Simulation summary

- ZnIn4P4Se (R3m): DFT-r2SCAN calculated band gap 0.98 eV
- PtCu3 (Pm-3m): AM05 lowest Γ-point phonon frequency excluding acoustic modes (imaginary reported as negative) 144.9 cm⁻¹